Calculated properties

Formula, Space group, System, Theory, Remark, net spin moment [μB/atom]
barium ferroniobate, P4/mmm, "+2% (001) biaxial strain, out-of-plane dimension fixed", PBEsol, -, 0.4
Ca3RuMnO7, I4mm, -, r2SCAN, -, 0.4
NaLaMn2O6, P4/mmm, -1.6% strain applied along the [110] axis, PBEsol, not the ground state, 0.6
thortveitite-type Mn2P2O7, C2/m, +0.5% biaxial strain in the (100) plane, AM05, -, 0.9
HfMoTi2O8, Cmm2, -, PBE, -, 0.2
Tb2BiO2, I4/mmm, "+3% (100) biaxial strain, out-of-plane dimension fixed", PBE, -, 2.4
Fe5Ni, Cmmm, "uniaxially strained by +1% along [100], zero transverse strain", PBEsol, -, 1.9
La4Mn3FeSi4, Pmm2, -, PBEsol, -, 0.4